{"formula": "the reaction Al(C2H5)F2* → AlF2* + C2H5* on Al-terminated γ-TiAl(110)", "xc": "rev-vdW-DF2", "remark": "this method puts whole depositions too far uphill", "ΔE_rxn (species adsorbed separately) [eV]": 0.54}
{"formula": "hydroxylated m-HfO2(-111) with terminal and bridging OH coverages of 2.3 and 2.3 nm⁻²", "case": "surface Hf atom (bonded to 6 O, and to O of the adsorbate; 1.8 Å below the adsorbate-free surface's top heavy atom; one of 2 alike) beside reacted HCOOH (split into CHO2 (on Hf) and H (on O)), coverage 0.76 per nm²", "xc": "HSE06 ΔSCF on r2SCAN+rVV10 geometries", "remark": "its lab check passed, but had no case like this; its calibration, in a metal, may not carry over; other products may be lower; less sure for a transition metal in a compound", "Hf 4f7/2 core-electron binding energy (CEBE) from the adsorbate-free substrate's vacuum level on a scale anchored to one measured line [eV]": 21.48}
{"formula": "O-deficient, Be-doped monoclinic ZrO2 (P21/c), 9.38% of cation sites holding Be and 4.69% of O sites empty for charge neutrality", "case": "stress-free, one quasi-random Zr29Be3O61 cell", "xc": "r2SCAN+rVV10", "⟨Z*⟩ of Be [e]": 2.03, "⟨Z*⟩ of Zr [e]": 5.19, "⟨Z*⟩ of O [e]": -2.57}
{"formula": "clean Mo(110) vs. a-Si3N4 bearing 4.3 NH2/nm² and 4.3 NH/nm²", "case": "initial uptake of MoCl5 after the inhibitor benzenethiol (100 Pa; a full layer wherever it stays), precursor at 10 Pa", "xc": "transition-state theory on optB88-vdW//r2SCAN+rVV10 (no better than guessing on published processes)", "remark": "r2SCAN+rVV10 missed its lab check on sticking probabilities; first steps on ideal surfaces, not a film's selectivity; one patch of a glass that a learned potential made; the limits are for a further step that takes 1 s or no time; the slab has a lower form; this approach missed its lab check on selectivity; uptake on Mo(110) may be too high; uptake on Si3N4 may be too high", "lower limit of the common logarithm of the Mo(110)-to-Si3N4 uptake-rate ratio at 400 °C": 10.4, "lower limit of the common logarithm of the Mo(110)-to-Si3N4 uptake-rate ratio at 550 °C": 9.6, "upper end of the range of log10(rate on Mo(110) / rate on Si3N4) for uptake at 400 °C": 20.4, "upper end of the range of log10(rate on Mo(110) / rate on Si3N4) for uptake at 550 °C": 17.7}
{"formula": "[TeO2F4]2− in water", "case": "octahedral, singlet", "xc": "ωB97M-V/SMD//B3LYP-D4 with no outer waters", "IAO charge on Te [e]": 2.87, "average IAO charge per F ligand [e]": -0.67, "mean intrinsic atomic orbital (IAO) charge per oxo group [e]": -1.1}
{"formula": "gas-phase reaction MoH2Cp2 + Si(OH)(NH2)3 → MoH(OSi(NH2)3)Cp2 + H2", "case": "second reactant: a molecular model of a silanol on nitride; surface modeled: silicon nitride", "xc": "r2SCAN-D4//ωB97X-D3(BJ)", "remark": "not checked against measurements", "enthalpy of activation at 298 K (singlet pathway, from separated reactants) [kJ mol⁻¹]": 183.4}
{"formula": "WH2Cp2 adsorbed on W(110)", "xc": "optB88-vdW//rev-vdW-DF2", "remark": "the same calculation in rev-vdW-DF2 missed its lab check on binding energies; some starts fell apart, so it may be short-lived", "adsorption Gibbs free energy ΔG_ads(T, p) at T = 200 °C and p = 10 Pa, harmonic approximation [eV]": -3.52, "adsorption Gibbs free energy ΔG_ads(T, p) at T = 300 °C and p = 10 Pa, harmonic approximation [eV]": -3.24, "adsorption Gibbs free energy ΔG_ads(T, p) at T = 400 °C and p = 10 Pa, harmonic approximation [eV]": -2.96}
{"formula": "the reaction SiFI* → SiI* + F* on Si-terminated Mo3Si(110)", "xc": "harmonic transition-state theory on RPBE//rev-vdW-DF2", "remark": "a lower path, on which other bonds change too, may exist; the barrier may be too low, as DFT didn't follow the whole path", "log10 of the rate constant of the forward reaction in s⁻¹ at 200 °C": 1.2, "log10 of the rate constant of the forward reaction in s⁻¹ at 300 °C": 3.3, "log10 of the rate constant of the forward reaction in s⁻¹ at 400 °C": 4.7, "log₁₀(k_−1/s⁻¹), reverse step, per site with θ = 1 for each reacting adsorbate, T = 300 °C": 3.4}
{"formula": "dipolar dissociation (DD) channel e⁻ + WO2(OH) → [OH]⁻ + [WO2]⁺ + e⁻ (gas phase)", "xc": "B2GP-PLYP-D3(BJ)//ωB97X-D3(BJ)", "remark": "not checked against measurements", "thermodynamic threshold energy at 0 K [eV]": 12.18}
{"formula": "Si(100)-(2×1), with one H on each dimer atom", "case": "O atom (bonded to 2 Si of the surface) of reacted MoO2Cl2 (split into Cl2HMoO (with H from the slab, on Si) and O (on Si)), coverage 0.85 per nm²", "xc": "r2SCAN ΔSCF on r2SCAN+rVV10 geometries", "remark": "its lab check passed, but had no case like this; other products may be lower", "O 1s core-electron binding energy (CEBE) from the adsorbate-free substrate's vacuum level on a scale anchored to one measured line [eV]": 535.77}
{"formula": "zinc-blende SiGe", "sg": "F-43m", "case": "Hf migration by the interstitial mechanism, an ordered alloy, path: the lowest for long-range travel, charge 0", "xc": "hybrid DFT (HSE06)", "remark": "a change of spin could lower the barrier; not checked against measurements", "ΔP_min, lowest principal value of the transition-state elastic dipole tensor less the orientational average of the ground-state one (P > 0 for expansion) [eV]": 0.3, "intermediate principal component of the activation elastic dipole, saddle point minus orientation-averaged ground state (positive if it expands the crystal) [eV]": 4.3, "ΔP_max, largest principal elastic dipole of the transition state after subtracting the orientation-averaged ground-state dipole (positive for dilatation of the crystal) [eV]": 16.4}
{"formula": "amorphous Al2O3 surface with an OH density of 7.2 nm⁻²", "case": "reaction [C5H5N]* + MoO2Cl2 → [C5H5N]·MoO2Cl2 at a full inhibitor layer of pyridine (bound by pyridine → pyridine*; 0.9 per nm²), 1.11 nm² cell, gas at 10 Pa", "xc": "transition-state theory on HSE06-D3(BJ)//r2SCAN+rVV10", "remark": "not checked against measurements; one patch of a glass that a learned potential made; the slab has a lower form; with estimated vibrations", "log10 of the net rate per site in s⁻¹ at 250 °C, for this reaction in the absence of competing ones": -4.7, "log10 of the net rate per site in s⁻¹ at 400 °C, for this reaction in the absence of competing ones": -0.3, "log10 of the net rate per site in s⁻¹ at 550 °C, for this reaction in the absence of competing ones": 0.1}
{"formula": "InGaZnO4 with an amorphous structure", "case": "H atom (neighbours Zn at 1.62 Å (which has 2 O); nearest O at 2.93 and 2.94 Å; H at 1.80 Å) with the most spin in its sphere at an O vacancy holding two H (charge +1; as two H on metals; the missing O was bonded to 1 Ga and 2 Zn; nearest metals Zn at 1.7 Å, Zn at 2.6 Å, Ga at 3.5 Å, Zn at 3.5 Å and Zn at 3.5 Å)", "xc": "DFT (r2SCAN)", "remark": "a learned potential made the glass; this form is never the stable one in HSE06", "¹H isotropic hyperfine coupling constant [MHz]": 717, "principal value of A(¹H) with the smallest magnitude [MHz]": 713, "principal hyperfine parameter Aii of ¹H (second largest in magnitude) [MHz]": 716, "largest-magnitude principal value of the ¹H hyperfine tensor [MHz]": 721}
{"formula": "reaction Ir(MeCp)(chd)* → Ir(cyclo[C(CH2)CHCHCHCH])(chd)* + H* on Ir(111) precovered with 1.2 (MeCp) per nm²", "case": "1.61 nm² cell, chd: 1,3-cyclohexadiene", "xc": "optB88-vdW//rev-vdW-DF2", "remark": "the same calculation in rev-vdW-DF2 missed its lab check on clean surfaces' barriers", "activation barrier relative to the adsorbed reactant [eV]": 0.93}
{"formula": "a-Si3N4 with an areal density of 4.3 per nm² for NH2 and 4.3 per nm² for NH", "case": "dicarbonyl(cyclopentadienyl)(ethyl)ruthenium adsorbed on a full inhibitor layer of acetic acid (bound by AcOH + NH2* → C2H3O2* + NH3; 4.3 per nm²), 1.16 nm² cell", "xc": "r2SCAN+rVV10", "remark": "not checked against measurements; one patch of a glass that a learned potential made; the slab has a lower form", "molecular E_ads, negative for exothermic adsorption [eV]": -0.84}
{"formula": "gaseous Si(OH)(OMe)2", "case": "name: hydroxodimethoxosilicon", "xc": "ωB97X-D3(BJ)", "net atomic charge of silicon in the Hirshfeld scheme [e]": 0.40, "hydroxo ligand Hirshfeld charge q(OH) [e]": -0.14, "Hirshfeld partial charge of each methoxide ligand [e]": -0.14, "unpaired spin population on silicon from Hirshfeld analysis": 0.70, "integrated spin density on the OH ligand (Hirshfeld partitioning)": 0.10, "Hirshfeld spin population of each OMe group": 0.1}